DFT results

## baddeleyite (zirconia), (C_O + Ga_Zr) complex, charge 0, spin 1/2, on the O site with 3 Zr at a mean 2.09 Å, about C1 symmetry, nucleus: Zr with 7 O at 2.04 to 2.35 Å, 3.32 Å from the atom with the most spin
hybrid DFT (HSE06) results
remark: this charge is never the stable one; the isotropic part is numerically unsure by about 3 MHz; the isotropic part lacks core polarization
⁹¹Zr hyperfine interaction tensor eigenvalue closest to zero: -6.45 MHz
A(⁹¹Zr) principal value (middle in magnitude): -7.03 MHz
⁹¹Zr principal hyperfine coupling constant of largest magnitude: -11.5 MHz